Computed values

Task: estimate the HSE06 result for Li_Al in AlN (aluminium nitride) (ground-state structure at each charge state q) (remark: not checked against measurements).
Answer: hydrostatic strain-induced shift in formation energy for charge state q = 0 at ΔV/V = -1.5% 84 meV, hydrostatic strain-induced shift in formation energy for charge state q = 0 at ΔV/V = +1.5% -92 meV, formation enthalpy change of the defect in charge state 0 with -2% equibiaxial strain in the (001) plane 195 meV, formation enthalpy change of the defect in charge state 0 with +2% equibiaxial strain in the (001) plane -270 meV, strain-induced shift in formation energy for the lowest-energy defect orientation, uniaxial stress along [100], -1% strain, q = 0 23 meV and strain-induced shift in formation energy for the lowest-energy defect orientation, uniaxial stress along [100], +1% strain, q = 0 -67 meV

Q: What does PBEsol give for Mg on Pt's site in Pt in Fm-3m (remark: this method missed its lab check)?
A: The formation energy change ΔE_form for a -1.5% hydrostatic change in cell volume is -13 meV, the formation energy change ΔE_form for a +1.5% hydrostatic change in cell volume is 5 meV, the formation energy relative to the unstrained crystal at -2% biaxial strain in the (111) plane is 11 meV, the formation energy relative to the unstrained crystal at +2% biaxial strain in the (111) plane is 34 meV, the change in defect formation energy at -1% strain under uniaxial stress along [100] is -1 meV and the change in defect formation energy at +1% strain under uniaxial stress along [100] is 2 meV.

Q: What does PBEsol give for Sb_Mo in Mo (molybdenum) (remark: this method missed its lab check)?
A: The formation energy change ΔE_form for a -1.5% hydrostatic change in cell volume is 94 meV, the formation energy change ΔE_form for a +1.5% hydrostatic change in cell volume is -95 meV, the formation energy relative to the unstrained crystal at -2% biaxial strain in the (110) plane is 138 meV, the formation energy relative to the unstrained crystal at +2% biaxial strain in the (110) plane is -138 meV, the change in defect formation energy at -1% strain under uniaxial stress along [100] is 25 meV and the change in defect formation energy at +1% strain under uniaxial stress along [100] is -36 meV.

Task: estimate the HSE06 result for O_i in GaN (gallium mononitride) (ground-state structure at each charge state q) (remark: not checked against measurements).
Answer: ΔE^f (q = -2, E_F = E_v, hydrostatic, ΔV/V_0 = -1.5%) 202 meV, ΔE^f (q = -2, E_F = E_v, hydrostatic, ΔV/V_0 = +1.5%) -200 meV, formation enthalpy change of the defect in charge state -2 with -2% equibiaxial strain in the (001) plane, Fermi energy at the valence-band edge 240 meV, formation enthalpy change of the defect in charge state -2 with +2% equibiaxial strain in the (001) plane, Fermi energy at the valence-band edge -548 meV, change in defect formation energy at -1% strain under uniaxial stress along [100] for charge state -2, most favorable orientation, Fermi level at the VBM -33 meV and change in defect formation energy at +1% strain under uniaxial stress along [100] for charge state -2, most favorable orientation, Fermi level at the VBM -119 meV